First-principles data

| compound | theory | bulk modulus [GPa] | observed |
|---|---|---|---|
| zinc-blende InSb | PBEsol | 44 | bulk modulus = 45.6 GPa (zincblende, ultrasonic) |